Calculated properties

With DFT (r2SCAN), we obtain for Sr2AlIrO6 (space group Fm-3m, cubic) an average QTAIM atomic volume of Sr of 15.0 Å3, an average QTAIM atomic volume of Al of 3.1 Å3, an average QTAIM atomic volume of Ir of 10.8 Å3 and an average QTAIM atomic volume of O of 11.8 Å3.
With r2SCAN+rVV10, we obtain for La2ThSe5 (space group Pnma, orthorhombic) an average QTAIM atomic volume of La of 21.7 Å3, an average QTAIM atomic volume of Th of 21.1 Å3 and an average QTAIM atomic volume of Se of 30.5 Å3.
With DFT (r2SCAN), we obtain for YSc2In9 (space group P4/mmm, tetragonal) an average QTAIM atomic volume of Y of 17.1 Å3, an average QTAIM atomic volume of Sc of 13.4 Å3 and an average QTAIM atomic volume of In of 26.2 Å3.
Calculations on TbRh3B2 (space group P6/mmm, hexagonal) with DFT (r2SCAN) yield an average QTAIM atomic volume of Tb of 15.3 Å3, an average QTAIM atomic volume of Rh of 15.8 Å3 and an average QTAIM atomic volume of B of 7.9 Å3.
Calculations on La6Sb3Se2S (space group C2/m, monoclinic) with r2SCAN+rVV10 yield an average QTAIM atomic volume of La of 23.9 Å3, an average QTAIM atomic volume of Sb of 42.4 Å3, an average QTAIM atomic volume of Se of 34.3 Å3 and an average QTAIM atomic volume of S of 31.0 Å3.
Calculations on Tl2SmP2S7 (space group C2/c, monoclinic) with r2SCAN+rVV10 yield an average QTAIM atomic volume of Tl of 31.5 Å3, an average QTAIM atomic volume of Sm of 17.7 Å3, an average QTAIM atomic volume of P of 9.9 Å3 and an average QTAIM atomic volume of S of 28.3 Å3.
With DFT (r2SCAN), we obtain for TaPdPtCu (space group I-4m2) an average QTAIM atomic volume of Ta of 12.7 Å3, an average QTAIM atomic volume of Pd of 15.6 Å3, an average QTAIM atomic volume of Pt of 18.7 Å3 and an average QTAIM atomic volume of Cu of 11.5 Å3.
With DFT (r2SCAN), we obtain for Ti8CoAu3 (space group P4/mmm, tetragonal) an average QTAIM atomic volume of Ti of 13.2 Å3, an average QTAIM atomic volume of Co of 18.1 Å3 and an average QTAIM atomic volume of Au of 23.2 Å3.
Calculations on Ag2Be2F7 (space group C2/m, monoclinic) with DFT (r2SCAN) yield an average QTAIM atomic volume of Ag of 18.1 Å3, an average QTAIM atomic volume of Be of 1.3 Å3 and an average QTAIM atomic volume of F of 14.5 Å3.
With DFT (r2SCAN), we obtain for MoCr7 (space group R-3m, rhombohedral) an average QTAIM atomic volume of Mo of 16.9 Å3 and an average QTAIM atomic volume of Cr of 12.8 Å3.
With r2SCAN+rVV10, we obtain for C4H2Cl2N2 (space group P21/c, monoclinic) an average QTAIM atomic volume of C of 8.7 Å3, an average QTAIM atomic volume of H of 5.7 Å3, an average QTAIM atomic volume of N of 15.2 Å3 and an average QTAIM atomic volume of Cl of 29.5 Å3.
Calculations on Ba3SrTa2O9 (space group P-3m1) with DFT (r2SCAN) yield an average QTAIM atomic volume of Ba of 23.7 Å3, an average QTAIM atomic volume of Sr of 15.0 Å3, an average QTAIM atomic volume of Ta of 9.1 Å3 and an average QTAIM atomic volume of O of 14.3 Å3.